Computed values

| compound | system | functional | remark | Δφ_bn (positive if EWF rises) [eV] |
|---|---|---|---|---|
| O on N's site in a stack of monoclinic HfO2(010) between TiN(001) electrodes with 7.5 more O per nm² | outermost electrode layer at interface 1, site coordinated by 5 Ti, 9.4×10¹³ cm⁻² | DFT (r2SCAN) | one site in one model; only its sign was checked against measurements | 0.00 |